First-principles data

[SevenNet-0 (machine-learned potential)] ThLa (space group Pm3̄m) (remark: doubtful: the cell is unstable against strain in DFT): elastic stiffness coefficient c11 = 25.87 GPa, elastic stiffness coefficient c12 = 41.23 GPa, elastic stiffness coefficient c44 = 7.69 GPa
[MACE-MPA-0 (machine-learned potential)] ScBSb₂ (space group P3m1) (remark: doubtful: it relaxed to a cell whose proportions differ from the given one's by over 8%): elastic stiffness coefficient c11 = 93.79 GPa, elastic stiffness coefficient c12 = 44.08 GPa, elastic stiffness coefficient c13 = 46.98 GPa, elastic stiffness coefficient c33 = 148.2 GPa, elastic stiffness coefficient c44 = -7.95 GPa